First-principles data

## monoclinic Co4GeSi3 in No. 6, at the lattice parameters of Pt4GeSi3
SCAN results
calculated E_g: 0.0 eV

## cubic zinc telluride
DFT (LDA) results
Hill shear modulus: 26.34 GPa
VRH Young's modulus: 68.24 GPa
elastic stiffness coefficient c11: 78.27 GPa
elastic stiffness coefficient c12: 44.27 GPa
elastic stiffness coefficient c44: 35.33 GPa
expt.: shear modulus 23.5 GPa, Young's modulus 61.3 GPa (bulk sample, nanoindentation), C11 71.34 GPa (cubic, single crystal, 298 K, constant E), C12 40.9 GPa (cubic), C44 31.15 GPa (cubic, single crystal, 298 K)

## orthorhombic ZrHfGe2O8 in No. 47
DFT-r2SCAN results
calculated E_g: 1.8 eV

## trigonal Ga3P2As in No. 156, pressurized to 4 GPa
DFT-PBEsol results
ε(0): 13

## zinc-blende copper monobromide, +0.8% axial strain in the [110] direction
DFT-PBEsol results
ΔE vs. the undeformed cell: 0.137 meV per atom
axial stress under uniaxial loading (tensile positive): 0.288 GPa

## SnGeSb4Te8, sheet
DFT-PBE results
calculated minimum direct band gap: 0.385 eV

## trigonal gallium aluminum antimonide GaAlSb2 in No. 156
DFT-PBEsol results
Θ_D (elastic): 264.7 K

## orthorhombic SnGeSi2O8 in No. 71
DFT-PBEsol results
ΔE_f: -2.2 eV per atom

## SrAg4AsSb in R3m, -1.6% uniaxial strain along [0001]
PBE+D4 results
DOS within ~0.2 eV of E_F: 0.138 states/eV per atom
ΔE vs. the undeformed cell: 1.189 meV per atom
axial stress under uniaxial loading (tensile positive): -1.165 GPa

## tetragonal Ir-Rh-Al compound IrRh4Al5 in No. 83
DFT-r2SCAN results
DOS within ~0.2 eV of E_F: 0.242 states/eV per atom

## orthorhombic Sb2SSeI2 in No. 31, -2.4% axial strain in the [010] direction
PBE+D3(BJ) results
effective mass of electrons: 0.33 m_e

## tetragonal hafnium nickel silicide HfNiSi2 in No. 123
DFT-PBE results
volumetric mass density: 8.486 g/cm3
average distance from each atom to its closest neighbor: 2.708 angstrom
unit-cell edge length a: 3.919 angstrom
c: 3.737 angstrom
average of the 12 shortest interatomic distances from the Hf site: 2.729 angstrom